r²SCAN predicts that CaSO₃ in No. 40 has an atomic volume of 14.0 Å³ per atom.
r2SCAN+rVV10 gives C₃₀H₂₂N₂O₂S₄ in No. 2 an atomic volume of 10.2 Å³ per atom.